r2SCAN predicts that ZnHgSTe (space group Pmm2, no. 25) (remark: without LO-TO splitting) has a highest zone-center phonon frequency of 239 cm-1.
PBE+D3(BJ) predicts that Ti2S3Te (space group P3m1, no. 156) (+2% biaxial strain in the (0001) plane) has a volume of 20.5 Å³/atom.